rev-vdW-DF2 run on (CH₃)₃CNH adsorbed on the Mo (110) facet finished: adsorbate net charge from Bader charge analysis = -0.55 e, Δφ on adsorption at 1.12 nm² per adsorbate = -0.74 eV, top harmonic vibrational frequency of the adsorbed species = 3239 1/cm
r2SCAN+rVV10 run on InCl₃ adsorbed on Ru(0001) bearing a monolayer H overlayer in fcc hollows, molecular adsorption, coverage 0.99 nm⁻² finished: Q_Bader(adsorbate), net = -0.22 e, ΔΦ_ads = 1.32 eV
r2SCAN+rVV10 run on hexafluoroacetylacetone (enol) adsorbed on TiN(111), with a full layer of O in the places of the next N, molecular adsorption, coverage 1.08 nm⁻² (remark: an idealized termination; a bond of the surface opens) finished: Q_Bader(adsorbate), net = -0.70 e, ΔΦ_ads = 0.09 eV
r2SCAN+rVV10 run on acetic acid adsorbed on bare Rh(111), coverage 1.01 per nm², intact finished: Q_Bader(adsorbate), net = 0.00 e, ΔΦ_ads = -1.03 eV
r2SCAN+rVV10 run on SF₄ adsorbed on the bare (111) facet of Ir, molecular adsorption, coverage 0.98 nm⁻² (remark: at best metastable, as a reacted form is lower in r2SCAN+rVV10) finished: Q_Bader(adsorbate), net = -0.17 e, ΔΦ_ads = -0.08 eV
r2SCAN+rVV10 run on PhSH adsorbed on amorphous SiO2 with 4.1 F per nm², molecular adsorption, coverage 0.69 nm⁻² (remark: one small patch, and a learned potential made the glass; the surface is metastable, as it has a lower form) finished: Q_Bader(adsorbate), net = 0.05 e, vacuum energy level shift on adsorption = -0.18 eV
rev-vdW-DF2 run on CH₃CC on Co/Si-terminated CoSi(100) finished: adsorbate net charge from Bader charge analysis = -0.92 e, Δφ on adsorption at 1.17 nm² per adsorbate = -0.34 eV, top harmonic vibrational frequency of the adsorbed species = 3005 1/cm
r2SCAN+rVV10 run on SF₆/Si(100)-p(2×2), clean surface with buckled dimers, molecular adsorption, coverage 0.85 nm⁻² (remark: at best metastable, as a reacted form is lower in r2SCAN+rVV10) finished: Q_Bader(adsorbate), net = -0.05 e, vacuum energy level shift on adsorption = -0.12 eV
rev-vdW-DF2 run on atomic O adsorbed on Si-terminated C49-TiSi2(021) (axes a < c < b) finished: adsorbate net charge from Bader charge analysis = -1.43 e, Δφ on adsorption at 1.36 nm² per adsorbate = 0.03 eV, top harmonic vibrational frequency of the adsorbed species = 593 1/cm
r2SCAN+rVV10 run on CH₄ on fluorinated α-Al₂O₃(0001) with 15.3 bridging F/nm², molecular adsorption, coverage 0.73 nm⁻² finished: Q_Bader(adsorbate), net = 0.01 e, vacuum energy level shift on adsorption = 0.00 eV
r2SCAN+rVV10 run on hydroxylated anatase TiO₂(001) (4.7 terminal OH per nm²) with adsorbed Mo(C₆H₆)₂, molecular adsorption, coverage 0.78 nm⁻² (remark: the gap nearly closes, so it's sensitive to the cell and method; the real surface's reconstruction is left out) finished: Q_Bader(adsorbate), net = 0.58 e, vacuum energy level shift on adsorption = -1.90 eV, magnitude of the net Hirshfeld spin moment on the adsorbate = 0.56 μ_B
rev-vdW-DF2 run on Ni(NO) adsorption on Ni-terminated δ-Ni₂Si(100), axes ordered b < a < c finished: adsorbate net charge from Bader charge analysis = -0.03 e, Δφ on adsorption at 1.05 nm² per adsorbate = -0.07 eV, top harmonic vibrational frequency of the adsorbed species = 1822 1/cm